Simulation summary

bismuth indium sulfide (BiInS2) in C2/m, No. 12, conduction electrons
functional: r²SCAN + spin-orbit coupling
remark: The undoped crystal's own electrons and holes change the coefficient by 10 μV/K or more up to 10²⁰ per cm³ at 300 K, up to 10²⁰ at 600 K and up to 10²¹ at 900 K, and the second set's often at heavier doping and lower temperature too. Those values, of which some even have their sign reversed, hang on the overlap, and on giving electrons and holes the same relaxation time. r2SCAN can close a real gap. HSE06 gives these bands no gap
S (600 K, doping 1e+18 cm⁻³): 20 uV/K
S (600 K, doping 1e+19 cm⁻³): 19 uV/K
S (600 K, doping 1e+20 cm⁻³): 7 uV/K
S (600 K, doping 1e+21 cm⁻³): -59 uV/K

InLaO6Te in P312, No. 149, holes in the valence band
functional: HSE06 + spin-orbit coupling
highest power factor normalised by the relaxation time at 300 K: 19 ×10¹⁰ W/(m K² s)
highest power factor normalised by the relaxation time at 600 K: 23 ×10¹⁰ W/(m K² s)
highest power factor normalised by the relaxation time at 900 K: 22 ×10¹⁰ W/(m K² s)